Computed values

DFT-LDA run on YTiC (space group P4/nmm) finished: density of states within about 0.2 eV of the Fermi level = 0.908 states/eV per atom
r2SCAN meta-GGA run on TiVTaC3 (space group Imm2) finished: density of states within about 0.2 eV of the Fermi level = 0.374 states/eV per atom, Drude plasma energy (mean over directions) = 5.367 eV, resistivity times mean free path, ρλ (mean over directions) = 9.808 10⁻¹⁶ Ω m²
HSE06 hybrid DFT run on FeGaSi (space group F-43m) (remark: doubtful: a missing or small moment may come from starting with too little spin, or none) finished: density of states within about 0.2 eV of the Fermi level = 0.633 states/eV per atom, mean Fermi velocity = 5.659 10⁵ m/s
DFT-LDA run on Mg2LuAg (space group F-43m), with the lattice vectors of Mg2LaAg finished: density of states within about 0.2 eV of the Fermi level = 0.742 states/eV per atom, mean Fermi velocity = 5.257 10⁵ m/s
r2SCAN meta-GGA run on LaCu2Sn3 (space group P6/mmm), with the lattice vectors of LaCu2Ga3 finished: density of states within about 0.2 eV of the Fermi level = 0.253 states/eV per atom
SCAN run on ZnSiAs2 (space group R3m), pressurized to 3 GPa finished: density of states within about 0.2 eV of the Fermi level = 0.109 states/eV per atom
HSE06 hybrid DFT run on TiNiAl2 (space group P4/mmm) finished: density of states within about 0.2 eV of the Fermi level = 0.321 states/eV per atom, mean Fermi velocity = 5.652 10⁵ m/s
SG4 run on NiGe2 (space group Pnnm) finished: density of states within about 0.2 eV of the Fermi level = 0.363 states/eV per atom
r2SCAN+SOC run on ZrSeTe (space group C2/m) finished: density of states within about 0.2 eV of the Fermi level = 0.109 states/eV per atom
HISS run on AgAuCuSbTe4 (space group P222) finished: density of states within about 0.2 eV of the Fermi level = 0.517 states/eV per atom
HSE06 hybrid DFT run on ScPtNiZn (space group I-4m2) finished: density of states within about 0.2 eV of the Fermi level = 0.283 states/eV per atom, mean Fermi velocity = 7.408 10⁵ m/s
BEEF-vdW run on WGe2 (space group I4/mmm), +1.5% uniaxial deformation along [100], cell otherwise fixed finished: density of states within about 0.2 eV of the Fermi level = 0.306 states/eV per atom, mean Fermi velocity = 4.360 10⁵ m/s, energy relative to the unstrained cell = 3.172 meV/atom, uniaxial stress, positive in tension = 4.511 GPa
HSE06 hybrid DFT run on SnSi3 (space group Cmcm), (100) plane strained biaxially by -1.5% finished: density of states within about 0.2 eV of the Fermi level = 0.143 states/eV per atom
HSE06 hybrid DFT run on ScHfP2 (space group P4/mmm) finished: density of states within about 0.2 eV of the Fermi level = 0.261 states/eV per atom, mean Fermi velocity = 9.136 10⁵ m/s, shear modulus (Hill average) = 87.67 GPa, Young's modulus (Hill average) = 214.9 GPa, elastic constant C11 = 236.0 GPa, elastic constant C12 = 115.4 GPa
rVV10 run on TiSnTe4 (space group P3m1), +1.5% biaxial strain in the (0001) plane finished: density of states within about 0.2 eV of the Fermi level = 0.687 states/eV per atom, energy relative to the unstrained cell = 2.415 meV/atom, mean in-plane stress, positive in tension = 0.848 GPa
DFT (PBEsol) run on Y3ZnAl3Si2 (space group P-62m) finished: density of states within about 0.2 eV of the Fermi level = 0.410 states/eV per atom, shear modulus (Hill average) = 57.53 GPa, Young's modulus (Hill average) = 142.3 GPa, elastic constant C11 = 149.6 GPa, elastic constant C12 = 56.62 GPa, elastic constant C13 = 60.76 GPa
DFT-LDA run on RuCuGa2 (space group P4/mmm), on the lattice of RuIrGa2 finished: density of states within about 0.2 eV of the Fermi level = 0.498 states/eV per atom
r2SCAN+SOC run on V2Ni2PtPd (space group Pmm2), (100) plane strained biaxially by -1% finished: density of states within about 0.2 eV of the Fermi level = 0.807 states/eV per atom, energy relative to the unstrained cell = 3.251 meV/atom, mean in-plane stress, positive in tension = -3.942 GPa
OFR2 run on AgAl4 (space group R-3m), ε_[11-20] = +2%, uniaxial finished: density of states within about 0.2 eV of the Fermi level = 0.316 states/eV per atom, energy relative to the unstrained cell = 2.444 meV/atom, uniaxial stress, positive in tension = 2.448 GPa
HSE06 hybrid DFT run on LaAl (space group Pm-3m), with the lattice vectors of YAl finished: density of states within about 0.2 eV of the Fermi level = 0.211 states/eV per atom, mean Fermi velocity = 6.137 10⁵ m/s
r2SCAN meta-GGA run on Ta3Mo (space group Cmcm) finished: density of states within about 0.2 eV of the Fermi level = 0.970 states/eV per atom
DFT-LDA run on NbNi3 (space group P63/mmc) finished: density of states within about 0.2 eV of the Fermi level = 0.560 states/eV per atom
DFT (PBEsol) run on AlRuAs (space group P4/nmm) finished: density of states within about 0.2 eV of the Fermi level = 0.284 states/eV per atom, shear modulus (Hill average) = 67.68 GPa, Young's modulus (Hill average) = 176.1 GPa, elastic constant C11 = 241.9 GPa, elastic constant C12 = 110.6 GPa, elastic constant C13 = 78.74 GPa
BLYP run on NiAs-type CrS, with the lattice vectors of NbS finished: density of states within about 0.2 eV of the Fermi level = 0.666 states/eV per atom, mean Fermi velocity = 3.201 10⁵ m/s, spin polarisation near the Fermi level = 20.37 %, largest spin moment on one atom = 3.529 μB [measured: unstrained CrS (monoclinic, C2/c): ordered moment = 3.4 μB (for Cr, neutron diffraction)]